Task: estimate the r2SCAN+U result for Li4Mn3Ti2O10 in P-1.
Answer: density 3.90 g/cm³ and energy above competing phases 49 meV/atom

Task: estimate the GGA-PBEsol result for Ga2MoO6 in P42/mnm (temperature: 300).
Answer: lattice thermal conductivity along c at 300 K by the Boltzmann equation in PBEsol 3.97 W/(m K)

Q: What does DD-r2SCANH with spin-orbit coupling give for LaBiO₂I₂ in P4mm?
A: The excess of the least direct gap over the band gap by DD-r2SCANH is 0.21 eV.

Q: What does r²SCAN give for Th₄Ge₃S in R3̄m?
A: The width of the hyperbolic range of photon energy is 0.00 eV, the chroma C* is 1, the lightness L* is 71, the redness a* is 0.00, the yellowness b* is 1 and the least plasma energy over polarisations is 2.93 eV.

Q: What does r²SCAN give for La₂Cu₂Al(112) surface in Immm?
A: The surface energy is 0.95 J/m2.

Task: estimate the r²SCAN result for the (211) surface of Ru3Si7 in Im-3m.
Answer: surface energy 1.36 J/m2

Q: What does r2SCAN+rVV10 give for MnTi₂S₆ in P3̄m1?
A: The calculated band gap is 0.16 eV.

Task: estimate the HSE result for pyrochlore lanthanum cerate.
Answer: calculated band gap 4.03 eV

Q: What does r²SCAN give for Mg₄Pt₂GaGe in P4̄m2?
A: The bulk modulus is 95 GPa.

Q: What does DD-r2SCANH give for BeAl₂SiN₄ in I4̄2m?
A: The calculated band gap is 5.72 eV.

Q: What does r²SCAN give for CdAl₄As₄S in Cm?
A: The energy of formation is -0.67 eV/atom.

Q: What does r²SCAN give for DyAgTl₂ in I4/mmm?
A: The bulk modulus is 65 GPa.

Task: estimate the r2SCAN+rVV10 result for AgMgInTe₃ in Cm.
Answer: calculated Kane energy of the transition across the least direct gap 1.64 eV

Q: What does r2SCAN+rVV10 give for MgTiIn₂(001) surface in P4/mmm?
A: The work function is 3.68 eV.

Task: estimate the Boltzmann equation in the hybrid HSE06 result for Ga2AlAsSe3 in Cm (temperature: 300).
Answer: mean lattice thermal conductivity at 300 K by the Boltzmann equation in HSE06 9.39 W/(m K), lattice thermal conductivity in its worst direction at 300 K by the Boltzmann equation in HSE06 5.78 W/(m K), ratio of the best direction's lattice thermal conductivity to the worst's at 300 K by the Boltzmann equation in HSE06 2.45, mean width of the phonons, as a share of their frequency, at 300 K by the Boltzmann equation in HSE06 0.70 % and share of the lattice thermal conductivity that is tunnelling between modes at 300 K by the Boltzmann equation in HSE06 0.00 %

Task: estimate the TASK result for K₄SnSe₄ in Pnma.
Answer: calculated band gap 3.08 eV

Q: What does r²SCAN give for KSmS₂ in R3̄m?
A: The density is 3.89 g/cm³ and the energy above competing phases is -189 meV/atom.

Q: What does phonons alone in r2SCAN, at 300 K give for BaAgIn₄ in Cmcm?
A: The mean free path of electrons at 300 K in r2SCAN, with any correction for spin-orbit coupling is 6.2 nm and the phonon-limited resistivity at 300 K in r2SCAN, with any correction for spin-orbit coupling is 38.71 μΩ cm.

Q: What does r2SCAN+rVV10 give for the (110) surface of Ga4Bi3As in P-43m?
A: The surface energy is 0.54 J/m2.

Task: estimate the r2SCAN, of the electrons alone, at long wavelengths result for ordered GaSe₀.₅S₀.₅ in Pnma.
Answer: birefringence 0.336 and refractive index 2.504

Q: What does r2SCAN+rVV10 give for BaSbO₂Br in Cmcm?
A: The shear modulus is 23 GPa and the Young's modulus is 60 GPa.

Task: estimate the HSE result for BaYCuSe₃ in Cmcm.
Answer: lattice thermal conductivity in its best direction at 300 K by the Boltzmann equation in HSE06 2.67 W/(m K) and rise in the lattice thermal conductivity in HSE06 at 300 K with one isotope of each element 0.77 %

Q: What does Boltzmann equation in r2SCAN give for BaZnOTe in R3m (temperature: 300)?
A: The mean lattice thermal conductivity in r2SCAN at 300 K is 5.18 W/(m K), the lattice thermal conductivity in its worst direction at 300 K by the Boltzmann equation in r2SCAN is 2.82 W/(m K), the ratio of the best direction's lattice thermal conductivity to the worst's at 300 K by the Boltzmann equation in r2SCAN is 2.26, the mean width of the phonons, as a share of their frequency, at 300 K by the Boltzmann equation in r2SCAN is 1.86 % and the share of the lattice thermal conductivity that is tunnelling between modes at 300 K by the Boltzmann equation in r2SCAN is 0.78 %.

Q: What does phonons at Γ and the response to a field (r2SCAN+rVV10) give for HgCd₂S₃ in Cmc2₁ (temperature: 300, bands: hse06, carriers: holes, doping: 19)?
A: The static permittivity, as AMSET was given it is 11.4 and the polar phonon's effective energy is 28 meV.